Computed values

InGaZnO4 (amorphous, low density, 5.24 g/cm³), O atom (bonded to 1 In, 1 Ga and 1 Zn; 3.67 Å from the defect) at an O vacancy holding two H (charge +2; as one H on metal and a hydroxyl; the missing O was bonded to 1 In, 1 Ga and 1 Zn; nearest metals Ga at 1.6 Å, Zn at 2.0 Å, Zn at 3.0 Å, In at 3.0 Å and In at 3.6 Å)
functional: LAK on r2SCAN geometries
remark: such values missed their lab check; a learned potential made the glass
nuclear quadrupole coupling constant C_Q of ¹⁷O: 4.76 MHz